formula	case	method	remark	result
Bi ad-cluster of 6 atoms on Pt(111)	lowest total energy among the structures sampled, no cluster-surface reaction	RPBE	the same calculation in r2SCAN+rVV10 missed its lab check; a larger cell may hold a lower, longer shape	Eb = [n E_adatom/slab − E_cluster/slab − (n − 1) E_slab]/n -0.58 eV; energy to remove one atom from the cluster as an isolated adatom -1.15 eV; Eb = (E_slab + n E_atom − E_cluster/slab)/n 3.26 eV; dissociation energy into adsorbed 4-atom and 2-atom clusters -1.63 eV; dissociation energy into adsorbed 3-atom and 3-atom clusters -1.48 eV
Sb_4 on clean TiC(100)	lowest total energy among the structures sampled, no cluster-surface reaction	r²SCAN+rVV10	this method missed its lab check	Eb = [n E_adatom/slab − E_cluster/slab − (n − 1) E_slab]/n 0.58 eV; energy to remove one atom from the cluster as an isolated adatom 0.74 eV; Eb = (E_slab + n E_atom − E_cluster/slab)/n 3.29 eV; dissociation energy into adsorbed 2-atom and 2-atom clusters 0.12 eV
3-atom Ir cluster on H-passivated Si(111) with one H per surface Si atom	lowest-energy structure found, surface reactions included	DFT-PBEsol	the same calculation in r2SCAN+rVV10 missed its lab check; it reacts with the surface, and a lower structure may well be missing	Eb = [n E_adatom/slab − E_cluster/slab − (n − 1) E_slab]/n 0.97 eV
2-atom In cluster on clean Ge(100), p(2×2) asymmetric-dimer reconstruction	lowest total energy among the structures sampled, no cluster-surface reaction	HSE06+D3(BJ)//r²SCAN+rVV10	the same calculation in r2SCAN+rVV10 missed its lab check; may include a change of the surface itself	Eb = [n E_adatom/slab − E_cluster/slab − (n − 1) E_slab]/n 0.35 eV; energy to remove one atom from the cluster as an isolated adatom 0.71 eV; Eb = (E_slab + n E_atom − E_cluster/slab)/n 2.79 eV